Q: What does DFT-r2SCAN give for Au1 Cu1 Si2 (space group P2/m)?
A: The nearest neighbours (Si–Si) is 2.35 Å, the nearest neighbours (Cu–Si) is 2.40 Å and the nearest neighbours (Au–Si) is 2.52 Å.

Task: estimate the DFT-r2SCAN result for C4 Ta1 Ti3 (space group Pm-3m).
Answer: reflectance (450 nm) 45 %, reflectance (550 nm) 43 %, reflectance (633 nm) 40 % and reflectance (650 nm) 39 %

Q: What does DFT-r2SCAN give for Ga9 Ni4 Ti11 (space group Cmmm)?
A: The formation energy is -0.52 eV per atom.

Task: estimate the r2SCAN+rVV10 result for Br4 I1 Tl3 (space group Pmmn).
Answer: band centre from the valence band top (filled shells, Br 4p) -1.99 eV

Q: What does DFT-r2SCAN give for Ga4 Mg3 Rh2 (space group C2/m)?
A: The interband ε2 (3 eV) is 12 and the interband ε2 (5 eV) is 8.1.

Task: estimate the DFT-r2SCAN result for Al2 Ba1 Pd1 Pt1 (space group P4/nmm).
Answer: states at the Fermi level per eV per atom of its element (Ba 5d) 0.60, states at the Fermi level per eV per atom of its element (Pd 4d) 0.21, states at the Fermi level per eV per atom of its element (Pt 5d) 0.27 and states at the Fermi level per eV per atom of its element (Al 3p) 0.65

Task: estimate the r2SCAN+rVV10 result for Cs3 Li1 S6 Th2 (space group C2/m).
Answer: mean electron effective mass 0.72 electron masses

Task: estimate the r2SCAN+rVV10 result for Cs3KNp2Te6 (space group C2/m).
Answer: net magnetic moment 0.00 μB per atom

Q: What does DFT-r2SCAN give for Al3 Ni2 Y1 (space group P6/mmm)?
A: The interband ε2 (3 eV) is 16 and the interband ε2 (5 eV) is 9.8.

Q: What does DFT-r2SCAN give for Mg1 Ni4 Sn3 Sr2 (space group P-4m2)?
A: The absorption of a small sphere in water (400 to 700 nm) is 29 μm²/μm³ and the absorption of a small sphere in water (700 to 1350 nm) is 6.5 μm²/μm³.

Task: estimate the r2SCAN+rVV10 result for Bi1 Rb3 Se3 (space group P2_13).
Answer: elastic constant (C11) 27.2 GPa, elastic constant (C12) 8.0 GPa and elastic constant (C44) 6.9 GPa

Q: What does r2SCAN+rVV10 shifted to the HSE06 gap give for Cl1 Cs1 K2 O1 (space group P4/mmm)?
A: The refractive index at long wavelengths is 1.64, the electronic permittivity is 2.68, the refractive index at 589 nm is 1.69, the birefringence at long wavelengths is 0.061, the birefringence at 589 nm is 0.012 and the onset of direct absorption at 1 per μm is 2.17 eV.

Q: What does DFT-r2SCAN give for Ag5 Ca2 Mg1 (space group I4/mmm)?
A: The width of hyperbolic range is 0.00 eV and the mean interband ε2 from 800 to 2500 nm is 33.

Task: estimate the r2SCAN+rVV10 result for C20H16F8I4O4 (space group P-1).
Answer: energy above hull 377 meV/atom, cohesive energy 4.56 eV/atom, density 2.52 g/cm³ and formation energy with spin-orbit coupling -0.408 eV/atom

Task: estimate the DFT-r2SCAN result for Ag3 Ba1 In2 (space group P6/mmm).
Answer: states at the Fermi level 0.57 per eV per atom

Task: estimate the r2SCAN+rVV10 result for PbGeS3 (space group P21/c).
Answer: elastic constant (C44) 23.9 GPa, elastic constant (C55) 20.9 GPa, elastic constant (C66) 17.3 GPa, elastic constant (C15) -1.4 GPa, elastic constant (C25) -0.4 GPa and elastic constant (C35) -7.9 GPa

Task: estimate the DFT-r2SCAN result for Fe1 Pt3 Sc4 (space group P4/mmm).
Answer: interband ε2 (0.5 eV) 25, interband ε2 (0.75 eV) 16, interband ε2 (1 eV) 21, interband ε2 (1.25 eV) 22, interband ε2 (1.5 eV) 16 and interband ε2 (2 eV) 11

Q: What does DFT-r2SCAN give for Ba5 Ga2 In3 Sn1 (space group P-6m2)?
A: The absorption of a small sphere in water (400 to 700 nm) is 16 μm²/μm³ and the absorption of a small sphere in water (700 to 1350 nm) is 4.5 μm²/μm³.

Q: What does DFT-r2SCAN give for Mn5 Mo1 Nb4 (space group P4/mmm)?
A: The states at the Fermi level per eV per atom of its element (Nb 4d) is 0.37, the states at the Fermi level per eV per atom of its element (Mo 4d) is 0.93 and the states at the Fermi level per eV per atom of its element (Mn 3d) is 0.45.

Task: estimate the DFT-HSE06 result for K2NiZr2F12·6H2O (space group P21/c).
Answer: sizes of the largest moments within atomic spheres (Ni) 1.75 μB

Task: estimate the DFT-r2SCAN result for La2 Sc3 (space group R-3m).
Answer: formation energy 0.10 eV per atom

Q: What does DFT-r2SCAN give for NdSe2 (space group P4/nmm)?
A: The nearest neighbours (Se–Se) is 2.94 Å and the nearest neighbours (Nd–Se) is 3.05 Å.

Q: What does r2SCAN+rVV10 give for Cl6 Cs5 Cu3 I2 (space group Cmcm)?
A: The nearest neighbours (Cu–Cl) is 2.27 Å, the nearest neighbours (Cu–I) is 2.69 Å and the nearest neighbours (Cs–Cl) is 3.40 Å.

Q: What does r2SCAN+U give for Ca4 Mn3 O12 Sb1 (space group P-1)?
A: The resistivity times mean free path along worst axis is 65.3 ×10⁻¹⁶ Ω m² and the spin polarisation of current is 100 %.

Q: What does r2SCAN+U give for F5 La1 Mn1 (space group C2/c)?
A: The net magnetic moment is 0.00 μB per atom.

Task: estimate the DFT-r2SCAN result for As2 Ni1 Zr6 (space group P-62m).
Answer: unscreened plasma energy of free electrons 3.12 eV, least unscreened plasma energy over polarisations 2.08 eV, lowest plasmon 17.73 eV, sunlight absorbed by an opaque piece 44 %, daylight through a 10 nm film 23 % and width of hyperbolic range 0.00 eV

Q: What does DFT-HSE06 give for Cl2 I2 K2 Mn1 (space group C2/m)?
A: The calculated least direct gap is 4.67 eV and the calculated band gap with spin-orbit coupling is 4.40 eV.

Task: estimate the DFT-HSE06 result for Cl2 Fr1 I1 (space group R-3m).
Answer: calculated band gap 3.29 eV

Q: What does r2SCAN shifted to the HSE06 gap give for Ag1 Ba1 F6 Y1 (space group P-31c)?
A: The refractive index at 589 nm (across c) is 1.48 and the refractive index at 589 nm (along c) is 1.47.

Q: What does r2SCAN+U shifted to the HSE06 gap give for Ag2 Co1 F6 Mg1 (space group P2_1/c)?
A: The refractive index at long wavelengths is 1.63, the electronic permittivity is 2.64, the refractive index at 589 nm is 1.64, the birefringence at long wavelengths is 0.002, the birefringence at 589 nm is 0.002 and the Abbe number is 48.

Q: What does DFT-r2SCAN give for Ni1 Si3 Zr2 (space group Fmmm)?
A: The permittivity at 633 nm (ε1) is 8.1 and the permittivity at 633 nm (ε2) is 22.

Task: estimate the DFT-r2SCAN result for Ca1 H4 Li2 (space group I4_1/amd).
Answer: electron density of states mass 0.53 m_e, effective density of conduction states at 300 K 9.7e+18 per cm³, distance to the next conduction band 1.66 eV, hole mass 1.3 m_e, hole density of states mass 3.4 m_e and effective density of valence states at 300 K 1.6e+20 per cm³